First-principles data

| compound | space group | system | method | remark | result |
|---|---|---|---|---|---|
| W2Se3Te | C2/m | - | vdW-DF-cx | - | direction-averaged hole mass m$_{h}$ (harmonic mean) 1.004 m0 |
| vacancy-ordered double perovskite Cs$_{2}$SnI$_{6}$ | - | neutral Sn on the I site, 36-atom simulation cell | LDA | doubtful | total spin moment m$_{s}$ of the cell 0.000 μ_B; maximum site-projected spin moment 0.000 μ_B |
| GeGaSbTe$_{4}$ | R3m | ultrathin sheet, 2-layer-thick film | rev-vdW-DF2 | doubtful | electron work function 5.1 eV |
| Pb$_{3}$S$_{2}$Se (001) surface | Immm | 19.0 Å thick film | PET-OMAD-S (machine-learned potential) | - | surface energy 0.5 J/m^2 |